Calculated properties

Q: What does DFT-PBEsol give for AgAl3In2Se8 [P-4, tetragonal]?
A: The polycrystalline longitudinal elastic wave velocity vl is 3.401 km/s, the polycrystalline shear wave velocity is 1.874 km/s and the θD from elastic constants is 210.8 K.

Q: What does DFT-r2SCAN give for lead replacing magnesium (6-fold site) in SrMg5 [P6/mmm, hexagonal] (Pb doping level: 1.67%) (remark: doubtful: differences from other cells or methods may come from unequal k-meshes, smearings or other settings)?
A: The lattice parameter a is 6.210 Å, the unit-cell parameter c is 5.011 Å and the mean distance between the dopant and its 6 nearest neighbours is 3.104 Å.

Task: estimate the DFT-PBEsol result for L12 Fe3Ni [Pm-3m, cubic].
Answer: formation energy 0.06 eV/atom

Q: What does DFT-r2SCAN give for Cu3Zn [C2/m, monoclinic]?
A: The lattice parameter a is 5.117 Å, the lattice constant b is 5.117 Å and the unit-cell parameter c is 7.716 Å.